Computed values

| formula | space group | system | functional | remark | result |
|---|---|---|---|---|---|
| monoclinic palladium copper bromide (PdCuBr₆) | #12 | isolated sheet, 1-layer-thick film | rVV10 | - | total magnetic moment per atom 0.12 μB per atom |
| rhombohedral yttrium tribromide | #148 | - | HISS | - | theoretical E_g (direct) 5.822 eV; hole eff. mass (directional harmonic avg.) 1.069 m_e |
| tetragonal intermetallic Co₂NiCu₂ | #107 | - | EAM (force field) | - | elastic stiffness constant C44 99.95 GPa; ν (Hill average) 0.308; speed of sound (longitudinal, polycrystalline) 5.222 km s⁻¹; polycrystalline shear wave velocity 2.749 km s⁻¹; Debye temperature (elastic) 407.4 K |
| Sb4S2SeTe3 | Cm | sheet, 1 layer | HSE06+D3(BJ) | - | theoretical bandgap 1.30 eV |
| monoclinic Pd₂AsTe (010) | #14 | 9.7-Å-thick slab | r2SCAN | - | density of electronic states g(E) within roughly 0.2 eV on either side of the Fermi level 0.545 states/eV per atom |
| ScHfGa6 | P4/mmm | neutral Hf-on-Sc antisite, 32-atom cell | r2SCAN | - | average outward breathing displacement of the defect's nearest neighbours 0.009 Å; largest displacement of a host atom 0.009 Å |
| monoclinic CuBSSe (010) | #9 | 14.4-Å-thick slab | r2SCAN+SOC | - | electron affinity 3.83 eV |
| rhombohedral intermetallic Rh₂Co₄Pt (112̄0) | #160 | 6.5-Å-thick slab | vdW-DF2 | - | total magnetic moment per atom 1.19 μB per atom |
| orthorhombic intermetallic Mn₆Co₅Ni (001) | #71 | 12.0-Å-thick slab | HISS | doubtful: it includes the strain energy of another functional's geometry | surface energy 0.84 J/m2 |
| monoclinic magnesium mercury zinc sulfide (MgHgZn₂S₄) | #8 | - | PBEsol | - | hole eff. mass (directional harmonic avg.) 0.518 m_e; shear modulus (VRH average) 23.12 GPa; Hill-averaged Young's modulus 62.14 GPa; maximum phonon frequency at Γ (simulation cell) 365.5 cm⁻¹; ν (Hill average) 0.344; speed of sound (longitudinal, polycrystalline) 4.551 km s⁻¹ |
| Ac2Cu2O5 | C2/m | (110) surface, 7.8 Å film | HISS | - | VBM depth below vacuum 4.48 eV |
| ScTe3 | Cmcm | - | r2SCAN | - | theoretical bandgap 0.00 eV |